Calculated properties

When the band of the antisymmetric C-H stretch of CH3 bonded to N (the 2nd highest in wavenumber of 3 such; one mode per cell) at the reacting site after the step O-H* + O-Hf(C5H5)(NMe2)2* → (O)2Hf(C5H5)(NMe2)* + HNMe2 (earlier: HfCp(NMe2)3 binds at O-H and loses NMe2 as HNMe2) on amorphous SiO2 with 4.1 OH per nm² (1.5 nm² cell) is calculated with r²SCAN+rVV10 (remark: one small patch, and a learned potential made the glass; the product may have lower forms), the mean bond length ⟨r⟩ of the stretching bonds is 1.096 Å and the k_∥ (Cartesian, interatomic, along the bond) is 29.1 eV/Å².
We ran DFT-PBEsol on the band of the Si-Si stretch of Si bonded to two Cl and two Si (mixed with the motion of the slab's own bonds; the lower in wavenumber of 2 such; one mode per cell) at the reacting site after the step SiCl2(g) → SiCl2* (at the two atoms of one dimer (bare Si and bare Si)) on clean 2×1-reconstructed Si(001) surface (computational cell 2.4 nm² in area) (remark: the product may have lower forms) and found that its mean bond length ⟨r⟩ of the stretching bonds is 2.325 Å.
When the band of the Hf-F stretch of F bonded to Hf (6 modes per cell) on fluorinated monoclinic HfO2(-111), with 18.3 F per nm² (computational cell 1.3 nm² in area) is calculated with r²SCAN+rVV10, the mean bond length ⟨r⟩ of the stretching bonds is 1.890 Å and the k_∥ (Cartesian, interatomic, along the bond) is 25.1 eV/Å².
When the band of the antisymmetric N-H stretch of weakly hydrogen-bonded NH2 bonded to Si (2 modes per cell) at the reacting site before the step N-H* + SiMe2(NMe2)2 → N-SiMe2(NMe2)* + HNMe2 on β-Si3N4(0001) (NH2: 6.0 nm⁻², NH: 6.0 nm⁻²) (computational cell 1.5 nm² in area) is calculated with rev-vdW-DF2, the mean bond length ⟨r⟩ of the stretching bonds is 1.021 Å.
When the band of the symmetric Si-H stretch of SiH3 bonded to Si (one mode per cell) at the reacting site after the step SiH4(g) → SiH3* + H* (at the two atoms of one dimer (bare Si and bare Si)) on clean Si0.25Ge0.75(001)-2×1 (computational cell 2.5 nm² in area) is calculated with r²SCAN+rVV10 (remark: the product may have lower forms), the mean bond length ⟨r⟩ of the stretching bonds is 1.488 Å and the k_∥ (Cartesian, interatomic, along the bond) is 16.4 eV/Å².
We ran rev-vdW-DF2 on the band of the Al-N stretch of NH2 bonded to Al (mixed with the motion of the slab's own bonds; one mode per cell) at the reacting site after the step N-H* + HfCl4 → N-HfCl3* + HCl on (10-10) face of AlN whose topmost Al atoms each carry one NH2 and whose topmost N atoms each carry one H (computational cell 0.9 nm² in area) (remark: the product may have lower forms) and found that its mean bond length ⟨r⟩ of the stretching bonds is 1.834 Å.
When the band of the Si-H stretch of SiH3 bonded to Ge (one mode per cell) at the reacting site before the step SiH3* → SiH* + H2(g) (at two bonded surface atoms (Ge-SiH3 and Ge-H)) on otherwise H-covered Ge(110) (1.4 nm² cell) is calculated with r²SCAN+rVV10, the mean bond length ⟨r⟩ of the stretching bonds is 1.480 Å and the k_∥ (Cartesian, interatomic, along the bond) is 17.1 eV/Å².
We ran DFT-PBEsol on the band of the O-H stretch of OH bonded to two Al (the higher in wavenumber of 2 such; 3 modes per cell) at the reacting site before the step O-H* + SiMe3(NMe2) → O-SiMe3* + HNMe2 on hydroxylated α-Al2O3(0001) (15.3 bridging OH/nm²) (computational cell 1.4 nm² in area) and found that its mean bond length ⟨r⟩ of the stretching bonds is 0.968 Å.